DFT results

Compound  Symmetry  Case  Functional  Remark  Result  observed
CoMnMoO6  P-421m  -  PBE+U  -  E_f -1.66 eV atom⁻¹  -
monoclinic vanadium tetrabromide (VBr4)  P2/m, monoclinic  -  r2SCAN+rVV10  -  mass density 4.48 g cm⁻³; decomposition energy (negative if stable) 2 meV atom⁻¹; atomisation energy per atom 3.10 eV atom⁻¹  -
hexagonal manganese(II) oxide (MnO)  P6_3/mmc, hexagonal  -  r2SCAN+U  -  largest principal effective mass of holes 7.84 mₑ; hole density-of-states effective mass 6.72 mₑ; splitting between the top two valence bands at the VBM 0.39 eV; smallest separation ΔE_min to the next band for near-edge hole states 0.08 eV  -
rhombohedral Ga6Pt7Sc4  R3m, rhombohedral  -  r²SCAN  -  magnetic moment 0.00 Bohr magnetons per atom  -
tetragonal Ca3Cs3H2Br7  P4/mmm, tetragonal  -  G₀W₀@r2SCAN, before the exciton  -  calculated G0W0 band gap without excitonic effects 6.56 eV  -
rhombohedral Li2MnO6H6  R3, rhombohedral  ion: Li, by: vacancy  the learned potential PET-OMat (on structures that it relaxed and DFT didn't)  -  Li vacancy migration barrier from a machine-learned potential 0.88 eV; Em(V_Li) for 3D percolation (MLIP) 1.11 eV  -
monoclinic In3YCl6  P2_1/c, monoclinic  -  DD-r2SCANH with spin-orbit coupling  -  calculated band gap 4.20 eV  -
lithiated spinel VLiO2  -  -  r2SCAN+rVV10  -  cell volume per atom 8.6 Å3/atom  -
tetragonal NiBa3O5  I4/mcm, tetragonal  -  r2SCAN+U  -  maximum local magnetic moment 1.92 μ_B; spontaneous magnetization 0.30 T; absolute DOS spin polarization at EF 100 %; energy of the lowest non-ferromagnetic order relative to the ferromagnetic state 23 meV per magnetic atom  -
tetragonal Fe5Ta3B2  P4/mbm, tetragonal  double counting: fixed, kelvin: 600  PBEsol+DMFT at 600 K with a fixed double counting, paramagnetic  -  calculated paramagnetic-phase band gap from dynamical mean-field theory 0.0 eV; effective mass enhancement from dynamical mean-field theory 1.4; Sommerfeld parameter γ per f.u. in dynamical mean-field theory (DMFT) 16.9 mJ/(mol K²); DMFT long-time local moment along one axis in the paramagnetic state, maximum over sites 0.2 μ_B; largest DMFT instantaneous local moment m_inst along the spin quantisation axis 1.70 μ_B  -
orthorhombic beryllium tetraboride (BeB4)  Pnma, orthorhombic  -  GGA-PBE  -  E_f 0.10 eV atom⁻¹  BeB4 (phase not stated): formation enthalpy -20.8 kcal/mol (298 K)
rhombohedral TiMnNaCl7  R3, rhombohedral  -  GGA-PBE  -  magnetic moment 0.00 Bohr magnetons per atom  -
orthorhombic CrGdCaO4  Aem2, orthorhombic  -  r²SCAN  -  mass density 6.12 g cm⁻³; decomposition energy (negative if stable) 34 meV atom⁻¹; atomisation energy per atom 6.13 eV atom⁻¹  -
monoclinic RuFeSr2O6  C2/m, monoclinic  -  r2SCAN+U  -  magnetic moment 0.00 Bohr magnetons per atom  -
tetragonal Ni2Ti2GeSi  P-4m2, tetragonal  -  r²SCAN  -  magnetic moment 0.00 Bohr magnetons per atom  -
tetragonal BiCaK  P4/nmm, tetragonal  -  HSEsol  -  calculated direct gap Eg^dir 1.61 eV; mass density 4.00 g cm⁻³; decomposition energy (negative if stable) -52 meV atom⁻¹  -
hexagonal SnIrGdH2  P6_3/mmc, hexagonal  -  r²SCAN  the magnetic order is undecided  maximum local magnetic moment 7.00 μ_B; spontaneous magnetization 1.17 T; absolute DOS spin polarization at EF 13 %; energy of the lowest non-ferromagnetic order relative to the ferromagnetic state 0.0 meV per magnetic atom  -
monoclinic ReYSr2O6  P2_1/c, monoclinic  -  r²SCAN  -  maximum local magnetic moment 0.88 μ_B; spontaneous magnetization 0.00 T; energy of the lowest non-ferromagnetic order relative to the ferromagnetic state -5 meV per magnetic atom  -
trigonal TiSeS  P3m1, trigonal  -  HSE06+D3  -  mass density 4.61 g cm⁻³; decomposition energy (negative if stable) -1 meV atom⁻¹  -
trigonal BeFeK2H6  P-3m1, trigonal  -  r²SCAN  -  mass density 2.21 g cm⁻³; decomposition energy (negative if stable) -52 meV atom⁻¹; atomisation energy per atom 2.74 eV atom⁻¹  -
FeBe4Al  F-43m  double counting: fixed, kelvin: 600  PBEsol+DMFT at 600 K with a fixed double counting  -  magnetic-ion contribution to the states at the poorer edge of the DMFT gap (0 if there is no gap or a wide band sets it) 0.0 %  -
cubic K2CsAs  Fm-3m, cubic  -  HSE  -  calculated band gap 1.46 eV  -
KAuO2  Cmcm  -  HSE  -  calculated band gap 3.22 eV  -
rhombohedral KAlC2O6  R-3c, rhombohedral  -  r²SCAN  -  modulus of rigidity (G) 39 GPa; elastic modulus 98 GPa  -